Task: estimate the r²SCAN+rVV10 in VASP result for SiMe3F adsorbed on α-cristobalite SiO2(101) with 4.9 single silanols per nm² (undissociated, 0.61 molecules/nm²) (remark: this method missed its lab check).
Answer: energy of adsorption, negative when adsorption is favorable -0.59 eV

Q: What does RPBE-D3//r²SCAN+rVV10 give for AlMe2Cl adsorbed on bare Si(100), with buckled dimers (p(2×2)) (undissociated, 0.85 molecules/nm²) (remark: the same calculation in r2SCAN+rVV10 missed its lab check; partly dissociated, with a bond stretched by over 18%; counts from the monomer, though the vapour can be largely dimers; at best metastable, as a reacted form is lower in r2SCAN+rVV10)?
A: The energy of adsorption, negative when adsorption is favorable is -1.67 eV.